Calculated properties

Task: estimate the r2SCAN result for PtSi2 in Pnnm.
Answer: calculated bandgap energy 0.00 eV

Q: What does HSE06 give for NbVO5 in Pnma?
A: The calculated bandgap energy is 3.27 eV.

Q: What does HSE06 give for Sr16Nb7VO24N8 in Amm2?
A: The calculated bandgap energy is 1.51 eV.

Task: estimate the G0W0 with spin-orbit coupling result for BiAl(BO3)2 in C2.
Answer: calculated bandgap energy 6.36 eV

Task: estimate the HSE06 result for Sr2Ti3O8 in C2/m.
Answer: calculated bandgap energy 4.50 eV

Task: estimate the HSE06 result for YAgW2O8 in C2/m.
Answer: calculated bandgap energy 4.51 eV

Q: What does DD-r2SCANH with spin-orbit coupling give for Ga7AlAs8 in F-43m?
A: The calculated bandgap energy is 1.48 eV.

Task: estimate the HSE06 result for BaCdSe2 in Pnma.
Answer: calculated bandgap energy 2.07 eV

Task: estimate the HSE06 result for Mg2ZnSe2S in Cc.
Answer: calculated bandgap energy 3.45 eV

Q: What does DD-r2SCANH with spin-orbit coupling give for Ag3Ge5P6 in I-43m?
A: The calculated bandgap energy is 0.90 eV.
When it is measured, the band gap is 0.76 eV (single crystal, p-type).

Q: What does HSE06 give for Sr12LaLu23O48 in Cm?
A: The calculated bandgap energy is 4.66 eV.

Task: estimate the HSE06 result for CsSmZnTe3 in Cmcm (remark: 4f levels left out).
Answer: calculated bandgap energy 2.13 eV